{"compound": "L12 TiZn₃", "space_group": "Pm3̄m, No. 221", "method": "DFT-PBEsol", "density of states within about 0.2 eV of the Fermi energy [states/eV per atom]": 0.767, "⟨vF⟩ [10⁵ m/s]": 3.663, "intraband plasma frequency ωp (isotropic average) [eV]": 4.883, "direction-averaged resistivity scaling figure of merit (ρ0λ) [10⁻¹⁶ Ω m²]": 9.002}
{"compound": "hexagonal CaCu₅", "space_group": "P6/mmm, No. 191", "method": "DFT (LDA)", "cell volume per atom [A^3/atom]": 14}
{"compound": "NiAl", "space_group": "P-6m2", "method": "DFT-r2SCAN", "phonon-limited basal-plane resistivity at 300 K [micro-ohm cm]": 7.066, "phonon-limited electrical resistivity ρc at 300 K [micro-ohm cm]": 2.667, "electron-phonon coupling constant λ": 0.163, "300 K electron mean free path [nm]": 23.05, "measured": "NiAl (CsCl structure, Pm-3m): resistivity 9.8 μΩ cm (298 K); NiAl (β, Pm-3m): resistivity 8.4 μΩ cm (298 K)"}
{"compound": "tetragonal lithium indate", "system": "(001) plane strained biaxially by +2%", "method": "PBE+D3", "average electron effective mass [m₀]": 0.30}